Computed values

We ran HSE06 on r2SCAN geometries on a Zn atom (neighbours O at 1.85, 1.97 and 2.02 Å; nearest metal Zn at 2.97 Å; 4.24 Å from the defect) at an O vacancy holding one H (charge 0; as H on metal; the missing O was bonded to 1 In and 2 Ga; nearest metals Ga at 1.7 Å, In at 2.3 Å, Ga at 2.5 Å, Ga at 3.5 Å and Zn at 3.6 Å) in amorphous InGaZnO4 of low density (5.53 g/cm³) (remark: a learned potential made the glass; it may ionize in a larger cell; this form is never the stable one in HSE06) and found that its s contribution to the local spin moment in the PAW sphere is 0.027 electrons, its p-orbital spin population in the atom's PAW sphere is 0.032 electrons and its d-projected spin population within the atomic PAW sphere is 0.011 electrons.